DFT results

1. ordered MoS0.5Te1.5 [P-3m1]: rVV10 lowest optical phonon frequency at Γ (imaginary shown as negative) 14.37 cm^-1
2. HgCdSr4As4 [Cm], +1% equibiaxial strain in (001): DFT (LDA) calculated smallest valence-to-conduction band gap at the same k-point 0.342 eV
3. Cu2AuPd5 [I4/mmm]: DFT-PBEsol V/N 14.1 Å^3/atom
4. Cd2AsCl [I-42d]: DFT-PBEsol (remark: doubtful) direction-averaged hole mass m_h (harmonic mean) 4.714 m_0